Simulation summary

[r2SCAN+U] CaLaCrVO6 (Pc, No. 7): largest magnetic moment from the spin density integrated over an atomic sphere = 2.32 μB, ΔE (lowest non-altermagnetic order minus lowest altermagnetic order) = -8.3 meV per magnetic atom
[r2SCAN] Zr2TaAu (Pmmm): colour parameter L* = 81, a* = 0.00, yellowness (b*) = 6, C* = 6
[r2SCAN] ZrAlSi (Cmcm, No. 63): plasma frequency ω_p = 4.51 eV, root mean square (RMS) electron velocity on the Fermi surface = 5.42 ×10⁵ m/s, ρλ = 14.4 ×10⁻¹⁶ Ω m², minimum unscreened plasma frequency = 3.94 eV, max. plasma freq. = 5.11 eV, ρλ along the most favorable axis = 12.1 ×10⁻¹⁶ Ω m²
[r2SCAN] CaPd4In6 (I-42m, No. 121): interband imaginary permittivity ε″ at 3 eV = 12, interband imaginary permittivity ε″ at 5 eV = 5.0
[r2SCAN+rVV10 shifted to the HSE06 gap] Na3AuTe2 (R-3c, No. 167): n_∞ = 2.31, high-frequency dielectric constant = 5.33, refractive index at a wavelength of 589 nm = 2.51, Δn(λ → ∞) = 0.596, Δn at 589 nm = 0.767, Abbe coefficient = 8.3
[r2SCAN] RhAuAl2 (Cm, No. 8): average volume per atom = 15 Å³ per atom
[r2SCAN] Pt3Cu4 (R3, No. 146): Cu–Cu nearest-neighbor distance = 2.61 angstrom, Pt–Cu nearest-neighbor distance = 2.61 angstrom
[r2SCAN] WPdPt (Imm2, No. 44): Pd–Pt nearest-neighbor distance = 2.71 angstrom, W–Pd nearest-neighbor distance = 2.75 angstrom
[r2SCAN+rVV10] La2BiTe (R-3m, No. 166): plasma frequency ω_p = 3.71 eV, root mean square (RMS) electron velocity on the Fermi surface = 6.42 ×10⁵ m/s, ρλ = 23.5 ×10⁻¹⁶ Ω m², minimum unscreened plasma frequency = 3.59 eV, max. plasma freq. = 3.96 eV, ρλ along the most favorable axis = 20.8 ×10⁻¹⁶ Ω m²
[r2SCAN] Ag2Au3F6 (R-3c): average volume per atom = 16 Å³ per atom
[r2SCAN] Zn3Ga2Sn (C2/m, No. 12): mean Bader effective charge Q_B of Zn = 0.01 e, mean Bader effective charge Q_B of Ga = -0.07 e, mean Bader effective charge Q_B of Sn = 0.11 e
[r2SCAN] CoAl2 (Fd-3m, No. 227): reflectance (λ = 450 nm) = 44 %, reflectance (λ = 550 nm) = 46 %, reflectance (λ = 633 nm) = 52 %, reflectance (λ = 650 nm) = 53 %
[r2SCAN+rVV10] SrCa3Ni (Pmn2_1, No. 31): average QTAIM atomic volume of Sr = 31.7 Å^3, average QTAIM atomic volume of Ca = 30.2 Å^3, average QTAIM atomic volume of Ni = 61.1 Å^3
[r2SCAN+rVV10] Pb2SnAt6 (C2/m, No. 12): n(Sn 5p) per atom summed over filled states = 1.8, centre of gravity of the occupied Sn 5p states with respect to the top of the valence band = -3.01 eV, n(At 6p) per atom summed over filled states = 5.2, centre of gravity of the occupied At 6p states with respect to the top of the valence band = -1.95 eV
[r2SCAN] ThSi2-type YSi2 (I4_1/amd, No. 141): spectral width of the indefinite-permittivity range = 0.00 eV, average imaginary part of the interband relative permittivity (800–2500 nm) = 53
[r2SCAN+rVV10 shifted to the HSE06 gap] Rb2N2Te (C2/c, No. 15): n (E ∥ b, λ = 589 nm) = 2.26, refractive index at 589 nm in a direction 35° from the a axis = 2.26, principal refractive index at 589 nm (axis inclined 54° to c) = 2.27